DFT results

ordered Hf0.5Zr0.5O2 (P21, monoclinic), palladium replacing zirconium, ordered alloy | r²SCAN | nearest-neighbour Pd–O distance, charge state +3: 1.94 Å | Pd dopant offset from the lattice site at q = +3: 0.35 Å | nearest-neighbour Pd–O distance, charge state +2: 1.95 Å | Pd dopant offset from the lattice site at q = +2: 0.33 Å | nearest-neighbour Pd–O distance, charge state -3: 2.10 Å | Pd dopant offset from the lattice site at q = -3: 0.48 Å
bixbyite Sc2O3, palladium interstitial | HSE06 | nearest-neighbour Pd–O distance, charge state +4: 1.99 Å | nearest-neighbour Pd–O distance, charge state +3: 2.02 Å | nearest-neighbour Pd–O distance, charge state +2: 2.17 Å | nearest-neighbour Pd–O distance, charge state +1: 2.17 Å | nearest-neighbour Pd–O distance, charge state 0: 2.15 Å
zircon-type ZrSiO4, palladium replacing silicon | DD-RSH-CAM | nearest-neighbour Pd–O distance, charge state -1: 1.86 Å | Pd dopant offset from the lattice site at q = -1: 0.46 Å | nearest-neighbour Pd–O distance, charge state -2: 1.87 Å | Pd dopant offset from the lattice site at q = -2: 0.69 Å | nearest-neighbour Pd–O distance, charge state -3: 1.96 Å | Pd dopant offset from the lattice site at q = -3: 0.81 Å